Simulation summary

* N3≡Ga• dangling bond near the SiO2/Al0.25Ga0.75N polar-face interfaces, 0.6 Å into the Al0.25Ga0.75N from interface 1, the metal face, (0001), of Al0.25Ga0.75N against SiO2, total charge 0, reaction: among the atoms of Ga-H + HF, a step that breaks Ga-H and F-H and forms Al-F and H-H: RPBE (remark: one path at one site in one model; an end point may not be fully relaxed; the path dips below its start; not checked against measurements) reactant-state energy measured from the neutral passivated site and a gas-phase HF molecule at infinite separation 0.06 eV